First-principles data

Within HISS, Ba on Zr's site in monoclinic ZrO2 (P21/c) (net spin 2 μB at charge +2 and 1 μB at charge +1) (remark: the same atoms are lower as another defect) is found to have a ΔQ in the one-dimensional configuration coordinate diagram (+2/+1) of 2.93 amu^½ Å and a largest atom displacement on changing charge state, +2/+1 of 0.20 Å.
Within r2SCAN meta-GGA, an O atom (neighbours Ga at 1.94 Å (which has 4 O), Zn at 2.00 Å (4 O), Zn at 2.05 Å (3 O), Zn at 2.10 Å (3 O); 2.64 Å from the defect) at interstitial H (charge -1; as H on metal; nearest metals Zn at 1.6 Å, Zn at 1.7 Å, Zn at 2.9 Å, Zn at 3.1 Å and Zn at 3.2 Å) in In-Ga-Zn oxide (amorphous, 1:3:6 metal atomic ratio) (remark: not checked against measurements; a learned potential made the glass; usually not the lowest form at this charge; includes a lasting rearrangement of the glass; without the cell's charged background, about 0.2 eV higher per unit of positive charge; with the core hole its sign may differ) is found to have an initial-state contribution to the O 1s binding energy shift from the average over O atoms in the defect-free film of 0.23 eV and an initial-state chemical shift of the O 1s XPS binding energy from the same atom's defect-free value of 0.39 eV.
Within PBE0-D3(BJ)//ωB97X-D3(BJ), the gas-phase dissociative ionization e⁻ + ScCl2(NHtBu) → ScCl2⁺ + NHtBu + 2 e⁻ (remark: not checked against measurements) is found to have a thermochemical reaction threshold ΔE(0 K) of 11.18 eV.
Within B2GP-PLYP-D3(BJ)//ωB97X-D3(BJ), the gas-phase dissociation BMe2(hfac) → BMe(hfac) + CH3 (hfac: hexafluoroacetylacetonato) (remark: not checked against measurements) is found to have a bond dissociation energy at 0 K of 1.68 eV.
Within rev-vdW-DF2, isolated gallium adatom on an unsupported 2H-MoTe₂ monolayer is found to have a lowest-energy charge state for a mid-gap Fermi level of 1 e.
Within RPBE on r²SCAN geometries, Cr migration by the interstitial mechanism in HfB2 (P6/mmm) (remark: not checked against measurements; may not be converged with the cell's size) is found to have a solution energy at the highest saddle point, relative to bulk Cr of 11.35 eV.
The N-F pair (N_{O}–F_{O}) in zircon (ZrSiO₄) (spin-1/2 center with charge -1, near-Cs symmetry) was studied in PBEsol on HSE06 geometries (remark: this charge is never the stable one), where its summed spin population Σρ(F) equals 0.03 electrons, its summed spin population Σρ(N) equals 0.00 electrons, its summed spin population Σρ(O) equals 0.17 electrons, its summed spin population Σρ(Si) equals 0.03 electrons and its summed spin population Σρ(Zr) equals 0.77 electrons.
gaseous CrOCl2 (name: dichlorooxochromium) was studied in G0W0@ωB97X-D3(BJ)//ωB97X-D3(BJ) (remark: not checked against measurements), where its vertical ionization energy from occupied level 1 (counted from the HOMO, degenerate levels as one) equals 11.0 eV, its vertical ionization energy from occupied level 2 (counted from the HOMO, degenerate levels as one) equals 11.6 eV, its vertical ionization energy from occupied level 3 (counted from the HOMO, degenerate levels as one) equals 11.9 eV, its vertical ionization energy from occupied level 4 (counted from the HOMO, degenerate levels as one) equals 12.5 eV, its vertical ionization energy from occupied level 5 (counted from the HOMO, degenerate levels as one) equals 12.5 eV and its vertical ionization energy from occupied level 6 (counted from the HOMO, degenerate levels as one) equals 12.6 eV.